Calculated properties

Y3Fe2 (space group P4/mbm) / DFT-r2SCAN / smallest iron–iron separation d_min: 2.34 Å / Y–Fe nearest-neighbor distance: 3.01 Å
Nb₃Mn₈Rh (space group P3m1) / DFT-r2SCAN / smallest manganese–manganese separation d_min: 2.42 Å / smallest niobium–niobium separation d_min: 2.85 Å / Nb–Rh nearest-neighbor distance: 2.85 Å
AgAu₂Bi₂ (space group P4/mbm) / DFT-r2SCAN / Ag–Au nearest-neighbor distance: 2.86 Å / Au–Bi nearest-neighbor distance: 2.94 Å
Y₄Co₁₆B₃C (space group P6̄m2) / DFT-r2SCAN / Co–C nearest-neighbor distance: 1.98 Å / Co–B nearest-neighbor distance: 2.01 Å / smallest cobalt–cobalt separation d_min: 2.40 Å / Y–Co nearest-neighbor distance: 2.86 Å
Li₂HgGeSe₄ (space group I4̄2m) / r²SCAN+rVV10 / Ge–Se nearest-neighbor distance: 2.36 Å / Li–Se nearest-neighbor distance: 2.50 Å / Hg–Se nearest-neighbor distance: 2.68 Å
CePt₂In₂ (space group P2₁/m) / DFT-r2SCAN / Pt–In nearest-neighbor distance: 2.72 Å / Ce–Pt nearest-neighbor distance: 2.87 Å
ZnSbO₂Br (space group P2₁/m) / r²SCAN+rVV10 / Zn–O nearest-neighbor distance: 1.99 Å / Sb–O nearest-neighbor distance: 2.01 Å / Zn–Br nearest-neighbor distance: 2.36 Å
Sr2CaMg2 (space group P21/m) / DFT-r2SCAN / smallest magnesium–magnesium separation d_min: 3.04 Å / Ca–Mg nearest-neighbor distance: 3.31 Å / Sr–Mg nearest-neighbor distance: 3.50 Å
YZrFe₄ (space group F4̄3m) / DFT-r2SCAN / smallest iron–iron separation d_min: 2.56 Å / Y–Fe nearest-neighbor distance: 3.00 Å / Zr–Fe nearest-neighbor distance: 3.00 Å
Rb₂CaNiF₆ (space group Fm3̄m) / r²SCAN+U / Ni–F nearest-neighbor distance: 2.02 Å / Ca–F nearest-neighbor distance: 2.23 Å / Rb–F nearest-neighbor distance: 3.01 Å
GdThB₈ (space group Cmmm) / DFT-r2SCAN / smallest boron–boron separation d_min: 1.65 Å / Gd–B nearest-neighbor distance: 2.75 Å / Th–B nearest-neighbor distance: 2.77 Å
SrPt₃Ge (space group P4/nmm) / DFT-r2SCAN / Pt–Ge nearest-neighbor distance: 2.35 Å / Sr–Pt nearest-neighbor distance: 3.09 Å
Mg₂Pd₆B (space group Fm3̄m) / DFT-r2SCAN / Pd–B nearest-neighbor distance: 2.06 Å / Mg–Pd nearest-neighbor distance: 2.85 Å
TbPtSn (space group Pnma) / DFT-r2SCAN / Pt–Sn nearest-neighbor distance: 2.68 Å / Tb–Pt nearest-neighbor distance: 3.02 Å
Rb₂AgBiF₆ (space group P2₁/c) / DFT-r2SCAN / Bi–F nearest-neighbor distance: 2.26 Å / Ag–F nearest-neighbor distance: 2.42 Å / Rb–F nearest-neighbor distance: 2.82 Å
CsCl-type zirconium cobalt / DFT-r2SCAN / Zr–Co nearest-neighbor distance: 2.78 Å